According to rev-vdW-DF2, the band of the rock of CH3 bonded to Al (the highest in wavenumber of 3 such; one mode per cell) at the reacting site after the step Si-H* + AlMe3 → Si-AlMe2* + CH4 on dimerized Si(100) slab (2×1 reconstruction, one terminal H per dimer atom) (cell covering 1.2 square nanometres) (remark: the product may have lower forms) has a harmonic vibrational frequency of 716 cm-1.
According to r2SCAN + one-dimensional multiphonon theory with HSE06 coupling, a Mg dopant on a Si site paired with a C vacancy defect in 4H-silicon carbide (h site of C, k site of Si, net magnetization 1 μB in the -1 charge state and 0 μB in the -2 charge state, -1 charge state in a metastable structure) (remark: such values missed their lab check badly, and real capture can be far faster) has a direct nonradiative multiphonon electron capture cross section at room temperature, initial charge state -1 of 4.6e-17 cm².
At the ωB97M-V//ωB97X-D3(BJ) level, the gas-phase ion-pair formation e⁻ + HfH(NMe2)2 → Hf(NMe2)2⁺ + H⁻ + e⁻ (remark: not checked against measurements) shows a thermodynamic threshold (T = 0 K) of 8.05 eV.
At the PBEsol ΔSCF on r2SCAN+rVV10 geometries level, an N atom (in C6H18N3Sn; bonded to 2 C and Sn, and to Al of the surface) of reacted Sn(NMe2)4 (split into C6H18N3Sn (on Al and Ru) and C2H6N (on Al and Ru)) on clean RuAl(110) (1.00 nm⁻² coverage) (remark: not checked against measurements; other products may be lower) shows a N 1s BE shift vs. N bonded to 2 C and Sn in Sn(NMe2)4(g) (WF of adsorbate-free surface added) of -0.60 eV.
At the DFT-LDA level, polar orthorhombic (Pca21) Hf0.5Zr0.5O2 with Sr on 6.25% of the cation sites and compensating vacancies on 3.12% of the O sites ((111) layer biaxially strained by -2%, one Hf15Zr15Sr2O62 quasirandom cell, no configurational averaging) (remark: not checked against measurements) shows an average low-frequency dielectric constant at constant strain of 25.5, an ε_zz^S (static, z along the film normal) of 28.3, a mean high-frequency relative permittivity of 5.20, a static relative permittivity ε_r along the long axis a at constant strain of 21.7, a κ along b (static, fixed strain) of 23.5 and a low-frequency dielectric constant along [001], the polar axis, at constant strain of 31.4.
According to transition-state theory on HSE06-D3(BJ)//r2SCAN+rVV10, the reaction O-Hf(NEtMe)3* + H2Se → O-Hf(NEtMe)2(SeH)* + HNEtMe (co-reactant's ligand exchange; following O-H* + Hf(NEtMe)4 → O-Hf(NEtMe)3* + HNEtMe; the grafted Hf is bonded to one O and one OH of the surface) on hydroxylated (101) surface of α-cristobalite SiO2, 4.9 OH nm⁻², all single silanols (cell cross-section 1.63 nm² parallel to the surface) (remark: r2SCAN+rVV10 missed its lab check on barriers; a lower path may exist) has a common logarithm of the rate constant in s⁻¹ for the adsorbed reactant to cross the barrier at 300 °C of 6.7 and a common logarithm of the rate constant in s⁻¹ for the adsorbed reactant to cross the barrier at 400 °C of 7.6.
According to CCSD(T)//ωB97X-D3(BJ), the gas-phase ion-pair formation e⁻ + HfCpH → HfCp⁺ + H⁻ + e⁻ (remark: not checked against measurements; a ground state's spin is unsure; a structure keeps a stray imaginary mode) has a thermodynamic threshold (T = 0 K) of 8.38 eV.
At the B2GP-PLYP-D3(BJ)//ωB97X-D3(BJ) level, the gas-phase ion-pair formation e⁻ + BH(AsH3) → B(AsH3)⁺ + H⁻ + e⁻ (remark: not checked against measurements; a ground state's spin is unsure; a species has a lower, rearranged form; the neutral has a lower form) shows a thermodynamic threshold (T = 0 K) of 9.82 eV.
According to RPBE//rev-vdW-DF2, atomic F adsorbed on Ru(0001) precovered with 9.8 O per nm² (1.02 nm² cell) (remark: the same calculation in rev-vdW-DF2 missed its lab check on clean surfaces) has a binding energy to the surface (negative if bound) of -3.37 eV and a change in adsorption energy relative to the clean surface (positive = weaker binding) of 0.37 eV.
According to r²SCAN, an O atom (bonded to 3 In; 3.05 Å from the defect) at interstitial H (charge +1; as a hydroxyl; nearest metals Zn at 2.4 Å, Ga at 2.5 Å, Ga at 2.6 Å, In at 2.8 Å and In at 3.0 Å) in InGaZnO4 (amorphous, low density, 4.75 g/cm³) (remark: such values missed their lab check; a learned potential made the glass; includes a lasting rearrangement of the glass) has an oxygen-17 quadrupolar coupling C_Q of 5.59 MHz and an EFG asymmetry parameter η of 0.42.
According to r2SCAN+rVV10, Ca-Ti co-doped h-BN-like AlN (4.17% Ca, 4.17% Ti of cation sites), constrained to be planar (fully relaxed, single Al44Ca2Ti2N48 SQS) (remark: not checked against measurements) has an a-axis lattice constant of 3.326 Å and a c of 4.177 Å.
According to PBEsol + a wind-force scattering model, the impurity-diffusion jump of one magnesium atom into a neighboring iridium vacancy in iridium [Fm-3m] (d = 2.72 Å, Δ(x, y, z) = (0, 0.5, 0.5) in fractional coordinates) (remark: the same calculation in r2SCAN missed its lab check; its sign is often wrong in transition metals) has an electron-wind coefficient K = Z*_wind ρ for current along the jump (negative for a push along the electron flow) of 28 μΩ-cm.
At the HSE level, a Cu dopant on a Ga site in monoclinic gallia (charge -1, spin 1/2, on the Ga site with 6 O at a mean 2.00 Å, about C1 symmetry, nucleus: O with 3 Ga at 1.83 to 2.01 Å and 1 Cu at 2.25 Å, 2.25 Å from the atom with the most spin) shows a principal component of A(¹⁷O) with the smallest absolute value of -2.34 MHz, a principal component of A(¹⁷O) with the second-largest magnitude of -2.41 MHz, a ¹⁷O A-tensor eigenvalue of largest magnitude of -10.7 MHz and a core-polarization contribution to the ¹⁷O isotropic hyperfine coupling constant of 1.69 MHz.
At the RPBE-D3//r2SCAN+rVV10 level, Zr(NEtMe)4 adsorbed on hydroxylated hexagonal La2O3(0001), with 10.0 OH per nm² (intact molecule, surface coverage 0.83 nm^-2) (remark: not checked against measurements; one of several forms of this termination; the surface is metastable, as it has a lower form; a bond of the surface opens) shows a ΔE_ads (negative means binding) of -1.76 eV.
According to HSE, a Co dopant on a Hf site in monoclinic hafnium dioxide [P2_1/c] (charge +1, spin 1, about C1 symmetry, nucleus: Hf with 7 O at 2.03 to 2.24 Å, 3.11 Å from the atom with the most spin) (remark: hardly checked against measurements for such a metal; a lower, rearranged state exists; the ground state is unsure; the isotropic part lacks core polarization) has an A_iso(¹⁷⁷Hf) of 6.25 MHz and a ¹⁷⁷Hf dipolar HFC A_dip (A∥ = A_iso + 2A_dip) of 0.54 MHz.
According to HSE06//r2SCAN+rVV10, AlN(10-10), with one OH on each top Al and one H on each top N, after adsorbing 4.3 HF per nm² (0.93 nm² cell) (remark: a rebuilt layer, which a real surface needn't reach; the starting surface has a lower form) has an E_vac(modified) − E_vac(unmodified), each relative to the potential deep in the slab of -1.26 eV.
At the LAK on r2SCAN geometries level, an O atom (bonded to 2 Ga and 1 Zn; 2.78 Å from the defect) at an O vacancy holding one H (charge +1; as H on metal; the missing O was bonded to 2 Ga and 1 Zn; nearest metals Ga at 2.0 Å, Ga at 2.0 Å, Zn at 2.9 Å, Ga at 3.2 Å and Ga at 3.3 Å) in amorphous multicomponent oxide with In, Ga and Zn cations in a mole ratio of 1:3:2 (remark: such values missed their lab check; a learned potential made the glass) shows an oxygen-17 quadrupolar coupling C_Q of 4.62 MHz.
At the PBEsol ΔSCF on r2SCAN geometries level, a Zr dopant on an In site in bixbyite indium sesquioxide (charge +1, on the In site with 6 O at 2.13 to 2.23 Å, atom: O with 1 Zr at 2.10 Å and 3 In at 2.19 to 2.30 Å, 2.1 Å from the defect) (remark: such values missed their lab check) shows an O 1s core-level binding energy shift from the defect-free crystal of 0.55 eV.
According to ωB97M-V//ωB97X-D3(BJ), gaseous Al(nBu)Cl2 (name: butyldichloroaluminium) has a vertical IP of 10.20 eV and an AIE of 9.17 eV.
At the r2SCAN with a full core hole level, an O atom (neighbours Ga at 1.82 Å (which has 4 O), Ga at 1.96 Å (6 O), Zn at 1.97 Å (5 O)) in amorphous multicomponent oxide with In, Ga and Zn cations in a mole ratio of 1:2:1 (quenched structure 3, no defects, broadening of 1 eV, energy axis shifted so the ZnO peak matches experiment) (remark: such values missed their lab check; a learned potential made the glass) shows an E_onset (O K-edge, σ = 0.25 Mb) of 532.41 eV, an E_centroid (O K-edge XAS, 528–548 eV) of 538.61 eV, a 1st peak energy in O K-XANES (of 3 peaks) of 535.2 eV, a position of the 2nd of 3 oxygen K-edge absorption peaks of 538.1 eV and an E_peak (O K-edge absorption, peak 3 of 3) of 543.0 eV.
According to r2SCAN + a wind-force scattering model, the jump of one solute Mg atom into a neighboring Mo vacancy in Mo [Im-3m] (2.73 Å jump with fractional vector 0.5, 0.5, 0.5) (remark: this method missed its lab check; the calculated sign isn't robust; its sign is often wrong in transition metals) has an electron-wind coefficient K = Z*_wind ρ for current along the jump (negative for a push along the electron flow) of 19 μΩ-cm.
According to r²SCAN, an Au dopant on a Ta site in ditantalum nitride [P-31m] (remark: not checked against measurements) has an Au impurity formation energy, referenced to bulk Au and bulk Ta of 3.44 eV.
According to r2SCAN+rVV10//rev-vdW-DF2, the reaction 2 Co(tmeda)Cl2(g) + SiHCl3(g) + 3 H2(g) → Co2Si(s) + 2 tmeda(g) + 7 HCl(g) (tmeda: tetramethylethylenediamine) (remark: this method missed its lab check, putting depositions too far uphill) has a ΔE_el for the reaction of 4.26 eV, a reaction free energy ΔG(T = 200 °C, p_i = 1 bar for each gas) of 2.06 eV, a reaction free energy ΔG(T = 300 °C, p_i = 1 bar for each gas) of 1.64 eV and a reaction free energy ΔG(T = 400 °C, p_i = 1 bar for each gas) of 1.22 eV.
According to TASK on r2SCAN geometries, β-Ga2O3 (C2/m) with F on 1.11% of the O sites (6.3×10²⁰ cm⁻³) (periodic array of neutral dopants, site beside 3 Ga (1 of them tetrahedral), at the undoped r2SCAN lattice, site symmetry m, no spin-orbit coupling) (remark: the same calculation in HSE06 missed its lab check; another form is close in energy, and other methods may prefer it) has an optical (conductivity) effective mass of electrons in the a direction (undoped host, RBA, same carrier density) of 0.421 m_e, a rigid-band optical effective mass of the undoped host along the b axis at the same electron density of 0.403 m_e and a m*_opt ⊥ ab (rigid-band model of the undoped host at the same electron density) of 0.396 m_e.
At the LC-ωPBE-D3(BJ)/SMD//B3LYP-D4 with no outer waters level, the aqueous equilibrium [In(H2O)6]³⁺ + C2H4O7P2⁴⁻ ⇌ [In(C2H5O7P2)(OH)(H2O)3]⁻ + 2 H2O (ligand, in any protonation state: 1-hydroxyethane-1,1-diphosphonate) (remark: the same calculation in ωB97M-V/SMD missed its lab check; the method's mean absolute error on like measurements is 8.8 log units) shows a log10 K_assoc at T = 25 °C of 48.3.
At the r2SCAN+rVV10 level, a full inhibitor layer of 1-octanethiol (bound by OctSH → C8H17S* + ½ H2) on bare W(110) (1.48 nm² cell, 6.1 molecules per nm²) (remark: this method missed its lab check on layers' densities and losses) shows an average reaction energy per molecule of -2.95 eV and a re-adsorption reaction energy of the least strongly bound molecule of -3.21 eV.
At the ωB97M-V/C-PCM//B3LYP-D4 level, aqueous-phase oxidation by peroxyacetic acid of the Si-Si bond in silicon modeled as a Si(SiH3)2F-SiH3 cluster (3 additional explicit water molecules, 1 M etchant, stepwise oxidation) (remark: this method missed its lab check) shows a Gibbs free energy barrier at 25 °C (largest rise from the reactants or any preceding minimum) of 94.8 kJ mol⁻¹ and a per-bond log10 TST rate (rate in s⁻¹) for 1 M etchant at T = 25 °C of -3.8.
According to r²SCAN, copper substituted for aluminum at the (112)[1-10] symmetrical tilt grain boundary in theta-CuAl2 (one antisite atom per 0.83 nm²) (remark: not checked against measurements; the fracture surfaces are metastable) has a segregation energy at the free surface minus that at the interface per antisite atom (both negative if bound), with the antisite atom in its as-cleaved surface site of 0.50 eV, a change in the work of separation per area (antisite atom left where the cleavage finds it) of 0.10 J/m² and a free-surface segregation energy from a substitutional site in bulk CuAl2 (negative if bound) (antisite atom left where the cleavage finds it) of -0.24 eV.
At the r²SCAN level, V_TiV_Si in titanium disilicide [Fddd] (a < b < c) (remark: not checked against measurements; a lower path may exist) shows a migration volume along c of -3.1 Å^3, a Vineyard attempt frequency along c of 110 THz and a magnitude of the imaginary frequency at the saddle point along c of 3.1 THz.
According to rev-vdW-DF2//r2SCAN+rVV10, the reaction N-H* + Ir(acac)3 → N-Ir(acac)2* + Hacac (first ligand exchange) on β-Si3N4(0001) terminated with 6.0 NH2 and 6.0 NH groups per nm² (cell cross-section 1.50 nm² parallel to the surface) (remark: not checked against measurements; a structure isn't fully relaxed) has an E_ads before reaction (negative = bound) of -0.81 eV, an overall reaction energy, from separated reactants to separated products of 0.92 eV, a reaction energy from separated reactants to separated products, best site found of 0.96 eV and an energy of reaction from isolated reactants to adsorbed products, before any product desorbs of 0.22 eV.
At the r2SCAN+rVV10 level, a single Ir atom adsorbed on the Cu(111) surface at a biaxial tensile strain of 3% (remark: this method missed its lab check on metal adatoms; functionals disagree on its spin) shows an adsorption energy relative to the free atom (negative = bound) of -4.238 eV.
According to optB86b-vdW on r2SCAN geometries, vacancy-assisted Co migration in molybdenum mononitride [Pnma] (Mo-site substitution plus Mo vacancy, b < c < a cell convention) (remark: not checked against measurements; the perfect host can distort, which makes this less sure) has a vacancy–solute binding energy, positive for attraction of -0.05 eV.